| Formula | Case | Theory | Remark | Result |
|---|---|---|---|---|
| amorphous Ga-Zn oxide (Ga:Zn = 1:5) | Zn atom (bonded to 4 O; 3.70 Å from the defect) at interstitial H (charge -1; as a hydroxyl; nearest metals Zn at 2.3 Å, Zn at 2.4 Å, Ga at 2.5 Å, Zn at 2.5 Å and Zn at 2.6 Å) | LAK on r2SCAN geometries | such values missed their lab check; a learned potential made the glass; it may ionize in a larger cell; metals trap two of the electrons, and in HSE06 such forms are almost never as stable as charge +1; includes a lasting rearrangement of the glass | ⁶⁷Zn quadrupole coupling constant (C_Q) -29.1 MHz |
| amorphous In-Zn oxide (In:Zn = 1:5) | Zn atom (bonded to 5 O at 2.03 to 2.12 Å), defect-free, quenched sample 1 | r2SCAN | such values missed their lab check; a learned potential made the glass | ⁶⁷Zn quadrupole coupling constant (C_Q) 10.2 MHz; quadrupole asymmetry parameter η 0.58 |
| InGaZnO4 in the amorphous state | Zn atom (bonded to 4 O; 3.78 Å from the defect) at interstitial H (charge +1; as a hydroxyl; nearest metals Zn at 2.2 Å, In at 2.6 Å, Ga at 2.7 Å, In at 2.8 Å and Ga at 2.9 Å) | HSE06 on r2SCAN geometries | such values missed their lab check; a learned potential made the glass | ⁶⁷Zn quadrupole coupling constant (C_Q) -13.7 MHz |
| amorphous oxide of In and Zn in the atomic ratio 1:3 | Zn atom (bonded to 4 O; 3.07 Å from the defect) at an O vacancy holding one H (charge -1; as H on metal; the missing O was bonded to 3 In and 1 Zn; nearest metals In at 1.7 Å, Zn at 2.0 Å, Zn at 2.2 Å, Zn at 2.7 Å and Zn at 3.0 Å) | LAK on r2SCAN geometries | such values missed their lab check; a learned potential made the glass; it may ionize in a larger cell; metals trap two of the electrons, and in HSE06 such forms are almost never as stable as charge +1 | ⁶⁷Zn quadrupole coupling constant (C_Q) 12.4 MHz |